harmonic transition-state theory on RPBE//rev-vdW-DF2 predicts that the reaction N2O* → NO* + N* on Ru(0001) precovered with 2.5 acac per nm² (1.59 nm² cell, acac: acetylacetonate) has a log10 of the forward rate constant in s⁻¹ (200 °C) of 13.0, a log10 of the forward rate constant in s⁻¹ (300 °C) of 13.1, a log10 of the forward rate constant in s⁻¹ (400 °C) of 13.1, a log10 of the backward rate constant in s⁻¹ (300 °C, per site at unit coverages) of -4.2 and a log10 of the reaction probability per collision from the gas (300 °C, if the layer doesn't block it) of -2.6.

harmonic transition-state theory on RPBE//rev-vdW-DF2 predicts that the reaction Rh(acac)(CO)2* → Rh(acac)(CO)* + CO* on Rh(211) precovered with 7.3 CO per nm² (1.78 nm² cell, acac: acetylacetonate) (remark: may be too fast, as any rise to the separated fragments isn't counted; the reactant is unbound in this method, so this means little) has a log10 of the forward rate constant in s⁻¹ (200 °C) of 12.1, a log10 of the forward rate constant in s⁻¹ (300 °C) of 12.2 and a log10 of the forward rate constant in s⁻¹ (400 °C) of 12.3.

harmonic transition-state theory on optB88-vdW//rev-vdW-DF2 predicts that conversion of surface-bound cyclo[CH(O)CHCHCHCH] to cyclo[CCHCH(O)CHCH] by O adatoms, with OH* as co-product, on Ir(100) (remark: the same calculation in rev-vdW-DF2 missed its lab check on barriers; the barrier may be too low, as DFT didn't follow the whole path) has a log10 of the forward rate constant in s⁻¹ (200 °C, per site at unit coverages) of 0.3, a log10 of the forward rate constant in s⁻¹ (300 °C, per site at unit coverages) of 2.4, a log10 of the forward rate constant in s⁻¹ (400 °C, per site at unit coverages) of 4.0 and a log10 of the backward rate constant in s⁻¹ (300 °C, per site at unit coverages) of 5.2.

harmonic transition-state theory on r²SCAN+rVV10//rev-vdW-DF2 gives the reaction MoHCp(CO)3* + H* → MoH(CO)3* + CpH* on Mo(110) precovered with 11.4 H per nm² (slab area 1.75 × 10⁻¹⁴ cm² per cell) (remark: the same calculation in rev-vdW-DF2 missed its lab check on clean surfaces' barriers; it may split as it lands; the barrier may be far too high, as the path may not begin at the reactant's lowest pose; the path's real top is probably higher; only an estimate, as no saddle converged; may be too fast, as any rise to the separated fragments isn't counted) a log10 of the forward rate constant in s⁻¹ (200 °C, per site at unit coverages) of -34.7, a log10 of the forward rate constant in s⁻¹ (300 °C, per site at unit coverages) of -26.1 and a log10 of the forward rate constant in s⁻¹ (400 °C, per site at unit coverages) of -20.1.